Calculated properties

Task: estimate the MACE-MPA-0 (machine-learned potential) result for tetragonal Ba$_5$In in P4/mmm, tetragonal.
Answer: V/N 54.8 A^3/atom

Q: What does DFT-r2SCAN give for trigonal Fe$_2$Co$_3$Sn in P$\bar{3}$m1, trigonal (constrained to the Fe$_2$Co$_3$Ge lattice) (remark: without LO-TO splitting)?
A: The top zone-centre optical mode is 344 1/cm.

Q: What does DFT-r2SCAN give for monoclinic HfPt$_2$S$_6$ in C2/m, monoclinic (remark: doubtful: it includes the strain energy of another functional's geometry)?
A: The formation energy per atom is -0.88 eV per atom.

Q: What does DFT-r2SCAN give for trigonal CsLiTeCl$_6$ in P312, trigonal?
A: The V/N is 33.6 A^3/atom.

Q: What does DFT-PBEsol give for rhombohedral BaCuNiGa in R3m, rhombohedral (constrained to the BaIrNiGa lattice)?
A: The density of electronic states g(E) within roughly 0.2 eV on either side of the Fermi level is 0.700 states/eV per atom, the average electron speed at the Fermi level is 4.188 10⁵ m/s, the direction-averaged ω$_p$ is 4.415 eV, the free-carrier plasma energy in the ab plane is 5.037 eV, the Drude plasma frequency for light polarized along c is 2.782 eV and the mean ρ$_0$ × λ over crystal directions is 12.90 10⁻¹⁶ Ω m².

Task: estimate the optB88-vdW result for trigonal GeS$_2$ in P3$_1$21, trigonal (ε$_{biax}$ = -0.75% in the (0001) plane) (remark: without LO-TO splitting).
Answer: top zone-centre optical mode 374 1/cm

Q: What does DFT (LDA) give for Ta2Nb4C3N3 in P3m1?
A: The density of electronic states g(E) within roughly 0.4 eV on either side of the Fermi level is 0.392 states/eV per atom.

Task: estimate the PET-OMat-S (machine-learned potential) result for monoclinic In$_2$Al$_2$N$_3$Sb in Pm, monoclinic (biaxially strained by +3% in the (100) plane, cell otherwise fixed) (remark: without LO-TO splitting).
Answer: top zone-centre optical mode 654 1/cm

Task: estimate the DFT-PBEsol result for trigonal SrMg$_2$P$_2$ in P$\bar{3}$m1, trigonal (uniaxial [0001] strain of +2.4%).
Answer: strain-induced change in total energy 3.581 meV per atom and σ (uniaxial, tension positive) 2.140 GPa

Q: What does DFT-PBEsol give for tetragonal Rb$_2$ZnO$_2$ in I4/mmm, tetragonal?
A: The formation energy per atom is -1.30 eV per atom.

Q: What does DFT-HSE06 give for hexagonal Mn$_3$Sn (remark: without LO-TO splitting)?
A: The top zone-centre optical mode is 217 1/cm.

Q: What does DFT-r2SCAN give for monoclinic InAl$_2$GaAs$_2$Sb$_2$ in Pm, monoclinic?
A: The orientationally averaged effective hole mass (harmonic average) is 0.165 m_e, the Γ-point frequency of the computational cell's topmost phonon branch is 353.9 1/cm and the excess enthalpy over a mechanical mixture of Pm InGa$_3$As$_2$Sb$_2$ and Pm InAl$_3$As$_2$Sb$_2$ is 2.862 meV per atom.